HCOOH* → COOH* + H* on acac-precovered Mo(321) (1.8 acac/nm²), 1.67 nm² cell, acac: acetylacetonate | r2SCAN+rVV10//rev-vdW-DF2 (remark: the same calculation in rev-vdW-DF2 missed its lab check on clean surfaces' barriers; the layer has a lower arrangement that the search missed; any barrier to entering the layer is left out) | saddle-point energy with respect to the gaseous reactant -1.85 eV